## HfZrO4 [Pc], vacancy–Y defect pair (V_{O}–Y_{Zr}), polar orthorhombic phase, Hf and Zr in alternate (001) planes, charge 0, spin 1/2, on the O site with 1 Hf and 2 Zr at a mean 2.11 Å, about C1 symmetry, nucleus: O with 2 Hf at 2.04 to 2.13 Å and 1 Zr at 2.17 Å, 2.13 Å from the atom with the most spin
DFT-HSE06 results
net p spin on the atom (in its PAW sphere): 0.007 electrons

## θ-Al2O3, Si–Hf defect pair (Si_{Al}–Hf_{Al}), charge -1, spin 1/2, on the Al site with 4 O at a mean 1.77 Å and the Al site with 6 O at a mean 1.93 Å, about Cs symmetry, nucleus: O with 3 Al at 1.78 to 1.82 Å, 3.31 Å from the atom with the most spin
DFT-HSE06 results
net p spin on the atom (in its PAW sphere): 0.046 electrons

## bixbyite Y2O3, vacancy–Si defect pair (V_{O}–Si_{Y}), charge 0, spin 1/2, on the Y site with 6 O at a mean 2.28 Å, about C1 symmetry, nucleus: O with 1 Si at 1.68 Å and 3 Y at 2.41 to 2.48 Å, 1.68 Å from the atom with the most spin
DFT-HSE06 results
remark: this charge is never the stable one
net p spin on the atom (in its PAW sphere): 0.027 electrons

## tetragonal SrTiO3, Ag at the Ti position, charge 0, spin 1/2, about C1 symmetry, nucleus: O with 1 Ti at 1.87 Å, 1 Ag at 2.10 Å and 3 Sr at 2.57 to 2.78 Å, 2.1 Å from the atom with the most spin
DFT-HSE06 results
remark: this charge is never the stable one; some of the distortion may be the host's own
net p spin on the atom (in its PAW sphere): 0.188 electrons